The (20-21) surface of LaMg4Cu [P-62m] was studied in r2SCAN, where its surface energy γ equals 0.95 J/m².
A (011)-oriented surface of As1 Cu1 In2 Te2 [No. 44] was studied in r²SCAN+rVV10, where its surface energy γ equals 0.59 J/m².
Within r2SCAN, a (100)-oriented surface of bismuth aluminum oxide (Bi3Al5O12) [No. 230] is found to have a surface energy γ of 1.21 J/m².
Within r2SCAN, the (0001) surface of Ta3GeC2 [P63/mmc] is found to have a surface energy γ of 1.86 J/m².